Simulation summary

Zn4SSeTe2 (P2/m) | GGA-PBE | Zn-site bond length averaged over the 6 nearest neighbours 2.761 Å
Zn2As2O7 (C2/m) | GGA-PBEsol | Zn-site bond length averaged over the 6 nearest neighbours 2.109 Å
Pb2Zn2SSe3 (Pm) | GGA-PBE (remark: doubtful) | Zn-site bond length averaged over the 6 nearest neighbours 2.871 Å
ordered Mg₀.₅Zn₀.₅S₅ (C2/m) | PBE+D3(BJ) | Zn-site bond length averaged over the 6 nearest neighbours 2.567 Å